DFT results

## the reaction CH3OH* → CH3O* + H* on Ru(10-15) precovered with 1.2 dmpd per nm², 1.69 nm² cell, dmpd: 2,4-dimethylpentadienyl
optB88-vdW//rev-vdW-DF2 results
remark: the same calculation in rev-vdW-DF2 missed its lab check on clean surfaces' barriers; the clean surface's cell may differ in width
energy of the transition state less that on the clean surface, both relative to the gas: 0.07 eV

## conversion of surface-bound Mo(N(CH3)2)4 into Mo(CH3NCH2)(N(CH3)2)3* and an adsorbed H atom on a (110) molybdenum surface with a coadsorbed CO layer of 9.1 per nm², surface cell area 1.75 nm²
rev-vdW-DF2 results
remark: this method missed its lab check on clean surfaces' barriers; it binds differently on the clean surface
energy of the transition state less that on the clean surface, both relative to the gas: 1.10 eV

## Rh(CH2CHCH2)(CO)2* → Rh(CH2CHCH2)(CO)* + CO* reaction on Si-precovered (12.6 Si/nm²), Si-terminated RhSi(011) of MnP type with axes b < a < c, surface cell area 1.58 nm²
r2SCAN+rVV10//rev-vdW-DF2 results
remark: the same calculation in rev-vdW-DF2 missed its lab check on clean surfaces' barriers; the barrier may be too high, as the path starts above the reactants' lowest state; the search may have missed a lower arrangement of the layer; the clean surface's value is doubtful
energy of the transition state less that on the clean surface, both relative to the gas: 1.29 eV

## HCOOH* → HCO* + OH* elementary step on iridium (211) with 1.6 acac ligands per square nanometre, 1.82 nm² cell, acac: acetylacetonate
RPBE//rev-vdW-DF2 results
remark: the layer has a lower arrangement that the search missed; counts from the reactant's rearranged layer; the top may be too high, as its layer is in a higher form than the reactant's; the search may have missed a lower arrangement of the layer; the clean surface's cell may differ in width
energy of the transition state less that on the clean surface, both relative to the gas: 0.34 eV

## the reaction Rh(acac)(cod)* → Rh(CH3C(O)CHC(CH2)O)(cod)* + H* on Rh(211) precovered with 1.1 acac per nm², 1.78 nm² cell, acac: acetylacetonate, cod: 1,5-cyclooctadiene
rev-vdW-DF2 results
remark: this method missed its lab check on clean surfaces' barriers; the clean surface was searched harder than the layer
energy of the transition state less that on the clean surface, both relative to the gas: 0.00 eV

## reaction SiH3CH3* → CH3* + SiH3* on Ni-terminated δ-Ni2Si(100) (axes b < a < c) precovered with 2.9 PF3 per nm², surface cell area 1.05 nm²
optB88-vdW//rev-vdW-DF2 results
remark: the same calculation in rev-vdW-DF2 missed its lab check on clean surfaces' barriers; the barrier may be too high, as the path starts above the reactants' lowest state; the layer rearranges into a higher form than its reference, and a lower one may exist; the clean surface's value is doubtful
energy of the transition state less that on the clean surface, both relative to the gas: 0.35 eV

## reaction Ni(dmap)2* → Ni(dmap)* + dmap* on Ni/Si-terminated NiSi(111) precovered with 3.9 CH3 per nm², 1.54 nm² cell, dmap: 1-dimethylamino-2-propoxide
optB88-vdW//rev-vdW-DF2 results
remark: the same calculation in rev-vdW-DF2 missed its lab check on clean surfaces' barriers; the barrier may be far too high, as the path may not begin at the reactant's lowest pose; the saddle has no imaginary mode on a rigid slab; the layer rearranges into a higher form than its reference, and a lower one may exist; the clean surface was searched harder than the layer; DFT didn't follow the whole path
energy of the transition state less that on the clean surface, both relative to the gas: 3.79 eV

## Si2Cl6* → SiCl2SiCl3* + Cl* over Si-terminated CoSi2(111) in the presence of 1.3 iPr-amd per nm², 1.49 nm² cell, iPr-amd: N,N'-diisopropylacetamidinate
RPBE//rev-vdW-DF2 results
remark: the clean surface's cell may differ in width
energy of the transition state less that on the clean surface, both relative to the gas: 0.45 eV

## the reaction Si3H8* → SiH3SiHSiH3* + H* on Si-terminated C54-TiSi2(111) precovered with 15.4 F per nm², 1.36 nm² cell
r2SCAN+rVV10//rev-vdW-DF2 results
remark: the same calculation in rev-vdW-DF2 missed its lab check on clean surfaces' barriers; the layer has a lower arrangement that the search missed; the surface itself rearranges; counts from the reactant's rearranged layer; the top may be too high, as its layer is in a higher form than the reactant's; may include a further rebuilding of the surface; it binds differently on the clean surface; the clean surface's value is doubtful
energy of the transition state less that on the clean surface, both relative to the gas: 3.04 eV

## the reaction Si2Cl6* → SiCl2SiCl3* + Cl* on Co/Si-terminated CoSi(100) precovered with 20.5 Co per nm², 1.17 nm² cell
RPBE//rev-vdW-DF2 results
remark: it binds differently on the clean surface; further bonds break past the saddle
energy of the transition state less that on the clean surface, both relative to the gas: 0.99 eV

## RhCl(CO)2(ads) → Rh(CO)2(ads) + Cl(ads) over Cl-precovered (5.9 per nm²) Al/Rh-terminated RhAl(110), surface cell area 1.01 nm²
rev-vdW-DF2 results
remark: this method missed its lab check on clean surfaces' barriers; the saddle has no imaginary mode on a rigid slab; the clean surface's value is doubtful; the top lies below the separated reactants or products
energy of the transition state less that on the clean surface, both relative to the gas: 1.06 eV